crystal	symmetry	system	functional	remark	result
sodium zirconium titanium fluoride (NaZr2TiF11)	C2/m, #12	substitutional sulfur on the fluorine site (S_F) (site 1 of 5), 1 of 22 replaced	DFT-HSE06	-	computed largest eigenvalue gap in the neighborhood of the Fermi level 1.361 eV; computed gap between the highest occupied and lowest unoccupied levels 0.142 eV; total spin magnetic moment of the cell 3 μ_B; largest atomic spin magnetic moment 1.091 μ_B
intermetallic W8Mo	I4/mmm, #139	neutral antisite molybdenum on the tungsten sublattice (Mo_W) (next to 2 Mo and 6 W), W-rich limit, 27-atom supercell	r2SCAN+SOC	-	energy of formation 0.01 eV
rubidium indium phosphide (RbInP)	C2/m, #12	-	DFT-HSE06	-	lattice constant a 11.34 Å; b 4.191 Å; c-axis lattice parameter 8.540 Å; volumetric mass density 4.380 g/cm3; mean nearest-neighbour distance 2.868 Å; ∠(a, c) of the conventional cell 120.2 deg
yttrium nickel palladium silicide (Y4NiPd3Si2)	Cm, #8	-	PET-OMat-S (machine-learned potential)	-	B0 102 GPa
Rb4CuSi2O7	P-1, #2	neutral oxygen vacancy (V_O) (site 3 of 4), supercell size: 28 atoms, reference: pure elements	DFT-HSE06	-	energy of formation 5.55 eV
Nb4WGe3	C2/c	neutral Ge vacancy (next to 2 Ge and 8 Nb), 32-atom cell	DFT-HSE06	doubtful: the average over energy may be far from the value at the Fermi level itself, and can even change the other way	density of electronic states g(E) within roughly 0.4 eV on either side of the Fermi level 0.405 states/eV per atom
intermetallic Sc3ZrPd2	P4/mmm, #123	(101) surface plane, 12.6-Å-thick slab	DFT-PBEsol	-	computed band gap 0.00 eV
Pb4O7Br	Imm2	close pair	DFT-HSE06	-	computed largest eigenvalue gap in the neighborhood of the Fermi level 0.810 eV; computed gap between the highest occupied and lowest unoccupied levels 0.810 eV
intermetallic La5AgIn4	P4/mmm, #123	(110) surface plane, 7.8-Å-thick slab	DFT-PBEsol	-	γ_surf 0.86 J m-2
Hf2TiC2	C2/m	-	PET-OMat-S (machine-learned potential)	-	formation energy per atom -0.80 eV/atom
barium indium telluride (BaIn2Te4)	P4/nbm, #125	(101) surface plane, 10.9-Å-thick slab	DFT (LDA)	-	computed smallest valence-to-conduction band gap at the same k-point 1.039 eV
Li3NbO4	I-43m	Pb substituting for Li, 1 in 12	DFT-r2SCAN	-	total spin magnetic moment of the cell 1 μ_B; largest atomic spin magnetic moment 0.403 μ_B
intermetallic Fe2PtNi	I-4m2, #119	(100) surface plane, 7.3-Å-thick slab	vdW-DF2	-	net magnetic moment μ 1.71 μ_B/atom
intermetallic LaZnIn	P31m, #157	substitutional cadmium on the zinc site (Cd_Zn) (next to 3 In and 6 La), 1 of 9 replaced	r2SCAN+D3(BJ)-ATM	-	density of electronic states g(E) within roughly 0.4 eV on either side of the Fermi level 0.623 states/eV per atom
intermetallic ScTiCu4Al2	I4_1/amd, #141	-	DFT-PBEsol	-	wavenumber of the lowest-lying optical phonon at the Brillouin zone centre (negative if imaginary) 75.85 cm⁻¹
Pd8SbTe2	C2/m, #12	(100) surface plane, 7.1-Å-thick slab	DFT-r2SCAN	-	density of electronic states g(E) within roughly 0.2 eV on either side of the Fermi level 0.331 states/eV per atom
KNa2BO3	Pmmn	-	DFT-r2SCAN	-	computed largest eigenvalue gap in the neighborhood of the Fermi level 3.638 eV; computed gap between the highest occupied and lowest unoccupied levels 3.638 eV
ordered Ba0.25Sr0.75Au2AlSn	I4mm, #107	-	DFT-PBEsol	doubtful	density of electronic states g(E) within roughly 0.4 eV on either side of the Fermi level 0.424 states/eV per atom
intermetallic NiAu2In	-	(100) slab, approximately 8 Å in thickness, {110}-oriented in the parent tetragonal frame, silver in place of the outermost indium	DFT-PBEsol	-	mean nearest-neighbour distance 2.714 Å; thickness d from the bottommost to the topmost atom 6.126 Å; substituent–host NN distance in the slab 2.785 Å
Hf5Te4	I4/m	La substituting for Hf (13-fold site), 10% La	DFT-HSE06	-	density of electronic states g(E) within roughly 0.4 eV on either side of the Fermi level 0.506 states/eV per atom
lead cadmium sulfide (Pb4CdS5)	Immm, #71	neutral lead vacancy (V_Pb) (site 2 of 2), supercell size: 30 atoms, reference: pure elements	MS0	doubtful: it includes the strain energy of another functional's geometry	energy of formation 2.14 eV
Pb5SnS5Se	P3m1	Cl substituting for Se, 1 in 4	rev-vdW-DF2	doubtful: it includes the strain energy of another functional's geometry	ΔE_sub -0.58 eV
WMo2SSe5	Cm, #8	-	PET-OMAD-S+D3(BJ) (machine-learned potential)	-	B0 75 GPa
NbMo11Al4	Amm2	neutral Nb-on-Mo antisite (site 1 of 6), 32-atom cell	DFT-r2SCAN	-	average nearest-neighbor outward relaxation at the defect site 0.010 Å; largest displacement of a host atom 0.018 Å